interstitial O near the interface of amorphous Al2O3 on monolayer MoS2, 2.1 Å into the amorphous Al2O3 from interface 1, bonded to 1 Al + 1 O at charge +2, bonded to 2 Al + 1 H at charge -2; HISS (remark: one site in one model; includes a wider rearrangement of the stack; not converged with the cell's size; an unsure charge correction; the same calculation in HSE06 missed its lab check); trap level Et(+2/0) measured from EV of the MoS2 monolayer 0.59 eV
interstitial H atom close to the interface of amorphous SiO2 with single-layer MoS2, depth 0.4 Å in 1L-MoS2 (from interface 2), 1 O neighbours at q = +1, 1 S neighbours at q = -1; HISS (remark: one site in one model; a metastable level in HSE06; the same calculation in HSE06 missed its lab check); trap level Et(0/-1) measured from EV of the MoS2 monolayer 1.99 eV
S_O near the interface of monolayer MoS2 capped with amorphous HfO2, z = 5.5 Å into a-HfO2 (z = 0 at interface 2), bonding neighbors: 3 Hf; HSE06+D3(BJ) (remark: one site in one model; a metastable level; this method missed its lab check); trap level Et(+1/0) measured from EV of the MoS2 monolayer 1.14 eV; EC − ε(+1/0) for monolayer MoS2 0.98 eV; (+1/0) charge transition level above the VBM of amorphous HfO2 2.02 eV; thermodynamic transition level (+1/0), energy below the conduction band minimum of amorphous HfO2 3.54 eV